Simulation summary

Ti<sub>3</sub>Cu (Pm-3n), neutral Ti<sub>Cu</sub> center, 32-atom host supercell, Ti-rich regime
functional: r²SCAN+rVV10
remark: doubtful: it includes the strain energy of another functional's geometry
formation enthalpy: 1.05 eV

AuAg<sub>3</sub> (Cmcm), (0 0 1) surface plane, 9.4 Å slab
functional: BLYP
density of states within about 0.2 eV of the Fermi energy: 0.228 states/eV per atom

Al<sub>4</sub>PAsSb<sub>2</sub> (Amm2), Se<sub>P</sub> center, site fraction 1/4
functional: HSE06
calculated largest spacing between adjacent energy levels near the Fermi level: 0.952 eV
calculated electronic gap between occupied and empty levels: 0.000 eV

Pt4CuGa (C2/m), (100) surface, 16.5 Å film
functional: optPBE-vdW
density of states within about 0.2 eV of the Fermi energy: 0.639 states/eV per atom

NaAg2AsO4 (I-42m), (100) surface, 4.9 Å film
functional: PBEsol
conduction band minimum below the vacuum level: 3.84 eV

In<sub>5</sub>Ga<sub>2</sub>P<sub>5</sub>As<sub>2</sub> (Cm), Ge<sub>Ga</sub> center (next to 4 P), site fraction 1/6
functional: vdW-DF
remark: doubtful: it includes the strain energy of another functional's geometry
substitution energy E<sub>sub</sub>: 1.01 eV

Hf<sub>3</sub>Si, (100) slab, thickness of about 11 Å, with substitution of the outermost Hf by Zr
functional: PBEsol
workfunction: 3.67 eV

orthorhombic magnesium germanium nitride (Pna2<sub>1</sub>), Ir<sub>Ge</sub> center, site fraction 1/8
functional: r²SCAN50
calculated electronic gap between occupied and empty levels: 4.492 eV
net μ<sub>spin</sub> per cell: 1 Bohr magnetons
largest atomic spin magnetic moment: 0.514 Bohr magnetons

MgYPd (P-62m)
functional: r2SCAN
unit-cell edge length a: 7.435 Å
lattice parameter c: 4.069 Å
density: 5.616 g/cm^3
mean nearest-neighbor separation: 2.858 Å
smallest interatomic separation: 2.723 Å

Sr<sub>3</sub>Au<sub>2</sub>Pb<sub>4</sub> (C2/m)
functional: PBEsol
density: 9.257 g/cm^3
mean nearest-neighbor separation: 2.994 Å
unit-cell edge length a: 11.66 Å
lattice constant b: 4.998 Å
lattice parameter c: 9.536 Å
β (conventional cell): 106.4 degrees

ScPd6Pb2 (P-62m)
functional: HISS
calculated electronic band gap: 0.00 eV

Ba3CaSe4 (Cmmm), As substituting for Se (next to 5 Ba and 1 Ca), 1 in 16
functional: PBEsol
net μ<sub>spin</sub> per cell: 1 Bohr magnetons

CuI<sub>2</sub>Br (P2<sub>1</sub>/m), (0 1 0) surface plane, 11.9 Å slab
functional: PET-MAD-S 1.6 (machine-learned potential)
surface formation energy: 0.36 J m-2

TaWMo3N5 (P3m1), neutral Ta vacancy, 40-atom cell
functional: optB86b-vdW
density of states within about 0.4 eV of the Fermi energy: 0.476 states/eV per atom

RhNbO<sub>4</sub> (P2/c)
functional: HSE06
smallest interatomic separation: 1.915 Å

CaAlSi (I41md)
functional: LDA
remark: doubtful: it includes the strain energy of another functional's geometry
formation energy from the elements: -0.44 eV/atom

CsHg<sub>2</sub>GaTe<sub>4</sub> (I222), (0 0 1) surface plane, 9.4 Å slab
functional: r2SCAN
conduction band minimum below the vacuum level: 3.56 eV

Al<sub>4</sub>B<sub>2</sub>As<sub>3</sub>Sb<sub>3</sub> (Cm), Bi<sub>Sb</sub> center (site 2 of 3), site fraction 1/9
functional: r²SCAN+D3(BJ)-ATM
calculated largest spacing between adjacent energy levels near the Fermi level: 0.386 eV
calculated electronic gap between occupied and empty levels: 0.386 eV

gamma-dinickel orthosilicate, Mg<sub>Ni</sub> center, site fraction 1/8
functional: PBEsol
net μ<sub>spin</sub> per cell: 14 Bohr magnetons
largest atomic spin magnetic moment: 1.577 Bohr magnetons

SrLaAgIn, (110) slab, thickness of about 8 Å, with substitution of the outermost In by Zn
functional: PBEsol
mean nearest-neighbor separation: 3.176 Å
thickness between the outermost atoms: 5.793 Å
nearest-neighbour separation between a substitutional atom and the host film: 3.104 Å

ordered CaMg<sub>0.5</sub>Zn<sub>1.5</sub> (P6<sub>3</sub>/mmc), Ag<sub>Mg</sub> center, site fraction 1/6
functional: r2SCAN
density of states within about 0.4 eV of the Fermi energy: 0.501 states/eV per atom

Ta<sub>4</sub>WC<sub>2</sub>N<sub>3</sub> (P3m1), vanadium substitutional on tantalum (site 2 of 4), site fraction 1/16
functional: HSE06
remark: doubtful: it includes the strain energy of another functional's geometry
substitution energy E<sub>sub</sub>: 0.33 eV

ScGe (I41/amd), (001) surface, 10.0 Å film
functional: r2SCAN
workfunction: 2.83 eV

LaPt<sub>4</sub> (I4/mmm)
functional: optB88-vdW
density of states within about 0.4 eV of the Fermi energy: 1.032 states/eV per atom